{"compound": "triclinic BaIrO5", "space_group": "P-1", "method": "DFT-r2SCAN", "field gradient Vzz (Ba) [×10²¹ V/m²]": 4.43, "field gradient's asymmetry (Ba)": 0.84, "quadrupole coupling size (Ba) [MHz]": 25.3, "highest NQR line (Ba) [MHz]": 14.1}
{"compound": "monoclinic CrP2O6", "space_group": "C2/c", "method": "r2SCAN+U", "field gradient Vzz (Cr) [×10²¹ V/m²]": 10.5, "field gradient's asymmetry (Cr)": 0.04, "quadrupole coupling size (Cr) [MHz]": 38.1, "highest NQR line (Cr) [MHz]": 19.1, "field gradient Vzz (P) [×10²¹ V/m²]": -7.45, "field gradient's asymmetry (P)": 0.34}